Simulation summary

## gas-phase dissociative ionization e⁻ + Ru(C2Me2)(CO)4 → Ru(CO)4⁺ + MeC≡CMe + 2 e⁻, C2Me2: 2-butyne
PBE0-D3(BJ)//ωB97X-D3(BJ) results
remark: not checked against measurements
thermochemical threshold energy at 0 K: 8.58 eV

## dissociative attachment process e + VO(OH) → O + V(OH)⁻ in the gas phase
r2SCAN-D4//ωB97X-D3(BJ) results
remark: not checked against measurements
thermochemical threshold energy at 0 K: 5.91 eV

## gas-phase dissociative electron attachment e⁻ + Rh(CNMe) → Rh + CNMe⁻ (as loosely held pieces), CNMe: methyl isocyanide
ωB97M-V//ωB97X-D3(BJ) results
remark: not checked against measurements; a ground state's spin is unsure; an atom's spin-orbit lowering may be too small
thermochemical threshold energy at 0 K: 2.35 eV

## dissociative attachment process e + GeBr2I → I + GeBr2⁻ in the gas phase
B2GP-PLYP-D3(BJ)//ωB97X-D3(BJ) results
remark: not checked against measurements
thermochemical threshold energy at 0 K: -0.66 eV

## gas-phase electron–MgHCl collision process yielding the MgCl⁺ fragment ion, a neutral H atom and 2 free electrons
PBE0-D3(BJ)//ωB97X-D3(BJ) results
remark: not checked against measurements
thermochemical threshold energy at 0 K: 10.58 eV

## process SO2I2(g) + e⁻ → SOI2⁺(g, rearranged) + O(g) + 2e⁻
CCSD(T)//ωB97X-D3(BJ) results
remark: not checked against measurements
thermochemical threshold energy at 0 K: 13.21 eV

## the gas-phase ion-pair formation e⁻ + NbCl5(AsH3) → NbCl4(AsH3)⁺ + Cl⁻ + e⁻
PBE0-D3(BJ)//ωB97X-D3(BJ) results
remark: not checked against measurements
thermochemical threshold energy at 0 K: 6.81 eV

## gas-phase ion-pair formation e⁻ + Mo(allyl)(CO) → Mo(CO)⁺ + allyl⁻ + e⁻
CCSD(T)//ωB97X-D3(BJ) results
remark: not checked against measurements; some of this molecule's thresholds have a large triples correction; a ground state's spin is unsure
thermochemical threshold energy at 0 K: 8.94 eV

## gas-phase dissociative ionization e⁻ + ZnMe(NCO) → ZnMe⁺ + NCO + 2 e⁻
CCSD(T)//ωB97X-D3(BJ) results
remark: not checked against measurements
thermochemical threshold energy at 0 K: 12.01 eV

## gas-phase dissociative ionization e⁻ + NEtMe → MeN=CH2⁺ + CH3 + 2 e⁻, parent molecule: ethylmethylaminyl radical
CCSD(T)//ωB97X-D3(BJ) results
remark: not checked against measurements
thermochemical threshold energy at 0 K: 10.04 eV

## gas-phase dissociative electron attachment e⁻ + Nb(OEt) → Nb + OEt⁻
PBE0-D3(BJ)//ωB97X-D3(BJ) results
remark: not checked against measurements
thermochemical threshold energy at 0 K: 2.55 eV

## gas-phase ion-pair formation e⁻ + V(OMe)2 → V(OMe)⁺ + OCH3⁻ + e⁻
B2GP-PLYP-D3(BJ)//ωB97X-D3(BJ) results
remark: not checked against measurements
thermochemical threshold energy at 0 K: 9.79 eV